PBEsol run on Al3GaO6 in R3 finished: cell volume per atom = 9 Å^3/atom